Calculated properties

monoclinic Ge2STe (No. 11) by HSE06, of the electrons alone, at long wavelengths → birefringence magnitude 1.116, refractive index n 4.608